Computed values

transition-state theory on ωB97M-V//r²SCAN+rVV10 with a CCSD(T) cluster correction predicts that the reaction O-H* + BCl3 → O-BCl2* + HCl (first ligand exchange) on α-cristobalite SiO2(101) with 4.9 single silanols per nm² (1.63 nm² cell) (remark: r2SCAN+rVV10 missed its lab check on barriers; a lower path may exist; other bonds change too) has a log10(rate/s⁻¹) per free site from the gas at 1 Torr, 100 °C of 3.0, a log10(rate/s⁻¹) per free site from the gas at 1 Torr, 200 °C of 2.4, a log10(rate/s⁻¹) per free site from the gas at 1 Torr, 300 °C of 2.1 and a log10(rate/s⁻¹) per free site from the gas at 1 Torr, 400 °C of 1.8. transition-state theory on HSE06-D3(BJ)//r²SCAN+rVV10 predicts that the reaction Si3H8(g) + H* → Si2H5* + SiH4(g) (exchange with a surface group; the molecule's Si atom gives one of its own H atoms to the leaving group, and takes the surface's) at a surface Ge atom next to Si on H-covered Si(001)-2×1 (surface supercell of 2.36 nm²) (remark: not checked against measurements) has a log10(rate/s⁻¹) per free site from the gas at 1 Torr, 400 °C of -7.8, a log10(rate/s⁻¹) per free site from the gas at 1 Torr, 600 °C of -5.6, a log10(rate/s⁻¹) per free site from the gas at 1 Torr, 800 °C of -4.2, a log10(rate/s⁻¹) per free site from the gas at 1 Torr, 1000 °C of -3.2, a log10 of the surface reaction rate constant in s⁻¹, starting from the adsorbed state, at 400 °C of -0.4 and a log10 of the surface reaction rate constant in s⁻¹, starting from the adsorbed state, at 600 °C of 2.7. transition-state theory on rev-vdW-DF2//r²SCAN+rVV10 predicts that the reaction Si3H8(g) + H* → SiH3* + Si2H6(g) (exchange with a surface group; the molecule's Si atom gives one of its own H atoms to the leaving group, and takes the surface's) at a surface Si atom on H-covered Si(001)-2×1 (2.36 nm² cell) (remark: not checked against measurements) has a log10(rate/s⁻¹) per free site from the gas at 1 Torr, 400 °C of -9.1, a log10(rate/s⁻¹) per free site from the gas at 1 Torr, 600 °C of -6.7, a log10(rate/s⁻¹) per free site from the gas at 1 Torr, 800 °C of -5.2, a log10(rate/s⁻¹) per free site from the gas at 1 Torr, 1000 °C of -4.1, a log10 of the surface reaction rate constant in s⁻¹, starting from the adsorbed state, at 400 °C of -0.2 and a log10 of the surface reaction rate constant in s⁻¹, starting from the adsorbed state, at 600 °C of 2.8. transition-state theory on RPBE//r²SCAN+rVV10 gives the etch step HF(g) → F (on 1 Ti) + H (on 1 O) (HF splitting its H-F bond, starting over Ti and O) on pristine anatase TiO2(101) (cell area 1.16 nm²) (remark: not checked against measurements) a log10(rate/s⁻¹) per free site, from the gas at 1 Torr and 600 °C of 2.8, a log10 of the surface reaction rate constant in s⁻¹ at 25 °C, from the adsorbed state of 10.7 and a log10 of the surface reaction rate constant in s⁻¹ at 250 °C, from the adsorbed state of 11.4.